Computed values

In5 N4 P1 (R3m), -1.5% [0001] uniaxial strain by r²SCAN-L -> density of states within about 0.2 eV of the Fermi level 0.069 states/eV per atom